Simulation summary

Formula & System & Functional & Remark & Quadrupole coupling C_Q of ¹¹⁵In [MHz] \\
\hline
amorphous InGaZnO4 generated with a cooling rate of 3 K/ps & In atom (bonded to 6 O; to 5 O without the defect; 3.75 Å from the defect) at an O vacancy (charge +2; the missing O was bonded to 1 In, 1 Ga and 1 Zn; nearest metals Ga at 2.2 Å, In at 2.3 Å, Zn at 2.3 Å, Zn at 2.7 Å and Zn at 3.2 Å) & LAK on r2SCAN geometries & such values missed their lab check, which had only other elements; a learned potential made the glass & 277 \\